According to r²SCAN, Al (space group Fm-3m) (uniaxial strain ⊥ (111), zero transverse strain) has a small-strain longitudinal modulus of 158 GPa.